Relaxed structures from a DFT study of ZnEt2 adsorbed on bare NiO(100)

They can include metastable forms and reference structures, such as a clean host or a free molecule. Learned potentials proposed many of the starting structures, and made any amorphous part.

A slab (C4H10Ni48O48Zn), relaxed in r2SCAN+rVV10 with the first 32 atoms held:
111
Lattice="11.7369 0 0 0 11.7369 0 0 0 28" pbc="T T F"
O 1.479 1.464 5
O 4.413 1.464 5
O 7.348 1.464 5
O 10.282 1.464 5
Ni 0.016 2.931 5.016
Ni 2.951 2.931 5.016
Ni 5.885 2.931 5.016
Ni 8.819 2.931 5.016
O 1.479 4.398 5
O 4.413 4.398 5
O 7.348 4.398 5
O 10.282 4.398 5
Ni 0.016 5.865 5.016
Ni 2.951 5.865 5.016
Ni 5.885 5.865 5.016
Ni 8.819 5.865 5.016
O 1.479 7.332 5
O 4.413 7.332 5
O 7.348 7.332 5
O 10.282 7.332 5
Ni 0.016 8.799 5.016
Ni 2.951 8.799 5.016
Ni 5.885 8.799 5.016
Ni 8.819 8.799 5.016
O 1.479 10.266 5
O 4.413 10.266 5
O 7.348 10.266 5
O 10.282 10.266 5
Ni 0.016 11.733 5.016
Ni 2.951 11.733 5.016
Ni 5.885 11.733 5.016
Ni 8.819 11.733 5.016
Ni 1.466 7.33 7.048
Ni 7.329 7.33 7.047
O 2.933 0.003 7.054
O 5.862 0.004 7.053
Ni 1.462 1.464 7.058
Ni 4.398 1.468 7.056
Ni 7.334 1.464 7.058
Ni 10.266 1.461 7.06
O 2.928 2.931 7.059
O 5.868 2.931 7.058
O 8.801 2.93 7.06
O 11.732 2.93 7.06
Ni 1.462 4.398 7.058
Ni 4.398 4.394 7.057
Ni 7.334 4.398 7.058
Ni 10.266 4.4 7.061
O 2.935 5.858 7.053
O 5.86 5.857 7.053
O 8.805 5.867 7.064
O 11.727 5.867 7.064
Ni 4.398 7.329 7.053
Ni 10.265 7.341 7.075
O 2.937 8.801 7.052
O 5.858 8.801 7.051
O 8.798 8.8 7.079
O 11.729 8.8 7.081
Ni 1.465 10.269 7.052
Ni 4.398 10.271 7.053
Ni 7.329 10.269 7.05
Ni 10.266 10.255 7.078
O 8.805 11.73 7.063
O 11.728 11.73 7.063
Ni 2.919 0.005 9.096
Ni 5.839 0.004 9.096
Ni 8.771 0.001 9.104
Ni 11.723 0.001 9.105
O 1.447 1.467 9.117
O 4.383 1.47 9.119
O 7.318 1.468 9.117
O 10.251 1.46 9.122
Ni 2.911 2.931 9.102
Ni 5.846 2.931 9.102
Ni 8.782 2.93 9.103
Ni 11.713 2.93 9.103
O 1.449 4.395 9.117
O 4.383 4.393 9.12
O 7.317 4.394 9.117
O 10.252 4.398 9.123
Ni 2.92 5.858 9.095
Ni 5.84 5.859 9.095
Ni 8.77 5.858 9.108
Ni 11.725 5.859 9.108
O 1.483 7.314 9.074
O 4.383 7.33 9.114
O 7.283 7.313 9.072
Ni 2.931 8.799 9.088
Ni 5.83 8.799 9.086
O 1.479 10.29 9.09
O 4.383 10.268 9.115
O 7.287 10.291 9.088
O 10.251 7.318 9.165
Ni 0.067 8.796 9.162
Ni 8.701 8.796 9.157
O 10.251 10.268 9.173
Zn 10.252 8.731 11.097
H 1.23 8.963 11.116
H 7.54 8.966 11.115
H 0.67 6.459 11.402
H 8.092 6.463 11.406
C 0.39 8.606 11.718
C 8.378 8.609 11.72
C 0.66 7.186 12.224
C 8.105 7.19 12.228
H 0.359 9.309 12.561
H 8.409 9.314 12.562
H 1.633 7.101 12.72
H 7.133 7.107 12.726
H 8.863 6.855 12.94
H 11.639 6.852 12.937

A slab (C4H10Ni48O48Zn), relaxed in r2SCAN+rVV10 with the first 32 atoms held:
111
Lattice="11.7369 0 0 0 11.7369 0 0 0 28" pbc="T T F"
O 1.479 1.464 5
O 4.413 1.464 5
O 7.348 1.464 5
O 10.282 1.464 5
Ni 0.016 2.931 5.016
Ni 2.951 2.931 5.016
Ni 5.885 2.931 5.016
Ni 8.819 2.931 5.016
O 1.479 4.398 5
O 4.413 4.398 5
O 7.348 4.398 5
O 10.282 4.398 5
Ni 0.016 5.865 5.016
Ni 2.951 5.865 5.016
Ni 5.885 5.865 5.016
Ni 8.819 5.865 5.016
O 1.479 7.332 5
O 4.413 7.332 5
O 7.348 7.332 5
O 10.282 7.332 5
Ni 0.016 8.799 5.016
Ni 2.951 8.799 5.016
Ni 5.885 8.799 5.016
Ni 8.819 8.799 5.016
O 1.479 10.266 5
O 4.413 10.266 5
O 7.348 10.266 5
O 10.282 10.266 5
Ni 0.016 11.733 5.016
Ni 2.951 11.733 5.016
Ni 5.885 11.733 5.016
Ni 8.819 11.733 5.016
Ni 7.333 1.466 7.048
Ni 7.333 7.33 7.048
Ni 1.464 1.462 7.058
Ni 4.396 1.466 7.051
Ni 10.266 1.462 7.058
O 2.924 2.934 7.054
O 5.863 2.937 7.051
O 8.806 2.935 7.053
O 11.733 2.928 7.059
Ni 1.46 4.398 7.056
Ni 4.393 4.398 7.054
Ni 7.336 4.398 7.053
Ni 10.271 4.398 7.057
O 2.924 5.862 7.054
O 5.863 5.858 7.051
O 8.806 5.861 7.053
O 11.733 5.868 7.059
Ni 1.464 7.334 7.058
Ni 4.395 7.33 7.051
Ni 10.266 7.334 7.058
O 2.934 8.805 7.063
O 5.862 8.801 7.08
O 8.797 8.805 7.064
O 11.734 8.8 7.06
Ni 1.465 10.266 7.06
Ni 4.408 10.266 7.075
Ni 7.322 10.266 7.075
Ni 10.265 10.266 7.061
O 2.934 11.727 7.063
O 5.862 11.731 7.08
O 8.797 11.727 7.064
O 11.734 11.732 7.06
Ni 2.909 0.005 9.104
Ni 8.789 0.007 9.109
O 1.445 1.462 9.117
O 4.361 1.494 9.089
O 7.334 1.497 9.072
O 10.255 1.464 9.117
Ni 2.904 2.937 9.096
Ni 5.846 2.949 9.087
Ni 8.787 2.938 9.095
Ni 11.714 2.93 9.102
O 1.443 4.398 9.119
O 4.381 4.398 9.115
O 7.319 4.398 9.114
O 10.256 4.398 9.119
Ni 5.846 5.846 9.087
Ni 2.904 5.859 9.096
Ni 8.787 5.858 9.095
Ni 11.714 5.865 9.102
O 1.445 7.334 9.117
O 4.36 7.301 9.088
O 7.334 7.299 9.073
O 10.255 7.332 9.117
Ni 2.908 8.791 9.104
Ni 8.789 8.789 9.109
Ni 11.716 8.801 9.103
O 1.453 10.266 9.122
O 10.252 10.266 9.123
Ni 11.716 11.732 9.103
Ni 5.854 0.074 9.159
Ni 5.854 8.721 9.159
O 4.381 10.266 9.174
O 7.335 10.266 9.164
H 5.7 1.242 11.116
H 5.687 7.553 11.115
Zn 5.919 10.265 11.105
H 8.203 0.669 11.395
H 8.19 8.108 11.404
C 6.055 0.403 11.721
C 6.044 8.39 11.72
C 7.479 0.668 12.22
C 7.464 8.116 12.226
H 5.355 0.378 12.567
H 5.34 8.419 12.563
H 7.573 1.643 12.71
H 7.548 7.141 12.718
H 7.799 8.871 12.942
H 7.812 11.648 12.935

A slab (C4H10Ni48O48Zn), relaxed in r2SCAN+rVV10 with the first 32 atoms held:
111
Lattice="11.7369 0 0 0 11.7369 0 0 0 28" pbc="T T F"
O 1.479 1.464 5
O 4.413 1.464 5
O 7.348 1.464 5
O 10.282 1.464 5
Ni 0.016 2.931 5.016
Ni 2.951 2.931 5.016
Ni 5.885 2.931 5.016
Ni 8.819 2.931 5.016
O 1.479 4.398 5
O 4.413 4.398 5
O 7.348 4.398 5
O 10.282 4.398 5
Ni 0.016 5.865 5.016
Ni 2.951 5.865 5.016
Ni 5.885 5.865 5.016
Ni 8.819 5.865 5.016
O 1.479 7.332 5
O 4.413 7.332 5
O 7.348 7.332 5
O 10.282 7.332 5
Ni 0.016 8.799 5.016
Ni 2.951 8.799 5.016
Ni 5.885 8.799 5.016
Ni 8.819 8.799 5.016
O 1.479 10.266 5
O 4.413 10.266 5
O 7.348 10.266 5
O 10.282 10.266 5
Ni 0.016 11.733 5.016
Ni 2.951 11.733 5.016
Ni 5.885 11.733 5.016
Ni 8.819 11.733 5.016
O -0.001 -0.001 7.055
O 2.927 0 7.08
Ni 1.462 1.464 7.052
Ni 4.396 1.461 7.061
Ni 7.332 1.464 7.057
Ni 10.267 1.467 7.056
O 2.929 2.929 7.059
O 5.865 2.933 7.057
O 8.796 2.931 7.059
O 11.733 2.93 7.079
Ni 1.46 4.396 7.062
Ni 4.4 4.401 7.053
Ni 7.334 4.399 7.058
Ni 10.268 4.396 7.059
O 2.933 5.865 7.057
O 5.865 5.865 7.059
O 8.797 5.867 7.057
O 11.734 5.866 7.059
Ni 1.464 7.332 7.057
Ni 4.398 7.334 7.058
Ni 7.332 7.332 7.057
Ni 10.265 7.33 7.058
O 2.931 8.797 7.06
O 5.866 8.798 7.057
O 8.799 8.799 7.059
O 11.73 8.798 7.056
Ni 1.468 10.268 7.056
Ni 4.395 10.268 7.06
Ni 7.33 10.265 7.058
Ni 10.263 10.263 7.053
O 5.866 11.734 7.059
O 8.797 11.729 7.056
O 10.243 1.442 9.096
O 1.451 1.468 9.117
O 4.394 1.483 9.111
O 7.318 1.463 9.117
Ni 5.856 2.933 9.1
Ni 8.782 2.93 9.102
Ni 2.948 2.966 9.088
O 1.468 4.407 9.111
O 4.391 4.407 9.115
O 7.318 4.398 9.118
O 10.238 4.41 9.108
Ni 2.914 5.875 9.1
Ni 5.85 5.869 9.102
Ni 8.779 5.865 9.102
Ni 11.715 5.866 9.1
O 1.448 7.333 9.117
O 4.383 7.333 9.118
O 7.317 7.332 9.118
O 10.25 7.331 9.118
Ni 2.91 8.799 9.103
Ni 5.847 8.797 9.101
Ni 8.775 8.794 9.102
Ni 11.712 8.789 9.099
O 1.428 10.258 9.097
O 4.396 10.252 9.109
O 7.316 10.265 9.118
O 10.243 10.258 9.115
Ni 5.848 11.735 9.1
Ni 8.77 11.731 9.098
Ni 11.676 11.697 9.078
Ni 11.706 2.938 9.177
Ni 2.926 11.722 9.18
H 11.425 3.502 11.082
H 3.507 11.421 11.074
Zn 1.405 1.405 11.223
H 9.975 1.479 11.634
H 1.482 9.979 11.638
C 2.722 0.029 11.774
C 0.027 2.715 11.783
C 10.52 2.053 12.389
C 2.058 10.527 12.389
H 3.322 0.553 12.53
H 0.546 3.314 12.543
H 9.824 2.786 12.811
H 2.79 9.831 12.813
H 10.784 1.36 13.192
H 1.367 10.796 13.191

A slab (C4H10Ni48O48Zn), relaxed in r2SCAN+rVV10 with the first 32 atoms held:
111
Lattice="11.7369 0 0 0 11.7369 0 0 0 28" pbc="T T F"
O 1.479 1.464 5
O 4.413 1.464 5
O 7.348 1.464 5
O 10.282 1.464 5
Ni 0.016 2.931 5.016
Ni 2.951 2.931 5.016
Ni 5.885 2.931 5.016
Ni 8.819 2.931 5.016
O 1.479 4.398 5
O 4.413 4.398 5
O 7.348 4.398 5
O 10.282 4.398 5
Ni 0.016 5.865 5.016
Ni 2.951 5.865 5.016
Ni 5.885 5.865 5.016
Ni 8.819 5.865 5.016
O 1.479 7.332 5
O 4.413 7.332 5
O 7.348 7.332 5
O 10.282 7.332 5
Ni 0.016 8.799 5.016
Ni 2.951 8.799 5.016
Ni 5.885 8.799 5.016
Ni 8.819 8.799 5.016
O 1.479 10.266 5
O 4.413 10.266 5
O 7.348 10.266 5
O 10.282 10.266 5
Ni 0.016 11.733 5.016
Ni 2.951 11.733 5.016
Ni 5.885 11.733 5.016
Ni 8.819 11.733 5.016
Ni 1.462 4.396 7.047
Ni 1.462 10.269 7.047
O 2.933 0.003 7.051
O 5.872 -0.001 7.054
O 11.726 0.001 7.053
Ni 1.46 1.464 7.053
Ni 4.402 1.464 7.053
Ni 7.336 1.464 7.056
Ni 10.262 1.464 7.056
O 2.933 2.925 7.051
O 5.872 2.929 7.054
O 8.799 2.934 7.059
O 11.726 2.926 7.053
Ni 4.399 4.396 7.053
Ni 7.332 4.4 7.058
Ni 10.267 4.399 7.058
O 2.93 5.868 7.08
O 5.861 5.871 7.064
O 8.798 5.866 7.06
O 11.734 5.872 7.063
Ni 1.472 7.332 7.072
Ni 4.386 7.332 7.078
Ni 7.33 7.332 7.06
Ni 10.267 7.332 7.061
O 2.93 8.797 7.08
O 5.861 8.793 7.063
O 8.799 8.798 7.06
O 11.734 8.793 7.063
Ni 4.4 10.269 7.052
Ni 7.332 10.264 7.058
Ni 10.267 10.265 7.058
O 8.799 11.731 7.059
Ni 2.911 0.015 9.087
Ni 5.854 0.004 9.096
Ni 11.708 0.003 9.095
O 1.447 1.464 9.114
O 4.385 1.464 9.114
O 7.323 1.464 9.118
O 10.246 1.464 9.119
Ni 2.91 2.913 9.087
Ni 5.854 2.925 9.096
Ni 8.78 2.932 9.102
Ni 11.708 2.925 9.095
O 1.431 4.364 9.071
O 4.404 4.37 9.091
O 7.32 4.399 9.117
O 10.248 4.398 9.116
Ni 5.852 5.857 9.106
Ni 8.781 5.867 9.103
Ni 11.709 5.855 9.107
O 7.314 7.332 9.122
O 10.251 7.332 9.123
Ni 5.853 8.808 9.105
Ni 8.781 8.798 9.103
Ni 11.709 8.81 9.106
O 1.432 10.3 9.073
O 4.406 10.296 9.089
O 7.321 10.265 9.117
O 10.248 10.267 9.117
Ni 8.781 11.733 9.102
Ni 2.911 5.789 9.16
O 1.433 7.334 9.164
O 4.388 7.332 9.172
Ni 2.913 8.877 9.16
H 3.062 4.625 11.12
Zn 2.831 7.337 11.108
H 3.114 10.044 11.114
H 0.557 5.183 11.382
H 0.604 9.553 11.416
C 2.7 5.462 11.722
C 2.742 9.215 11.722
C 1.274 5.19 12.212
C 1.332 9.52 12.236
H 3.394 5.49 12.573
H 3.45 9.171 12.561
H 1.183 4.216 12.703
H 1.275 10.492 12.737
H 0.932 5.947 12.923
H 0.98 8.768 12.947

The free adsorbate (C4H10Zn), relaxed in r2SCAN+rVV10:
15
C4H10Zn
Zn 0.001 0.72 -0.185
C 2.573 -0.632 0.175
C 1.931 0.711 -0.197
H 3.666 -0.582 0.153
H 2.289 -0.954 1.18
H 2.275 -1.429 -0.51
H 2.268 1.021 -1.192
H 2.281 1.492 0.487
C -2.574 -0.635 0.15
C -1.93 0.72 -0.171
H -2.277 -1.002 1.135
H -3.666 -0.578 0.145
H -2.291 -1.401 -0.575
H -2.279 1.077 -1.147
H -2.266 1.473 0.552
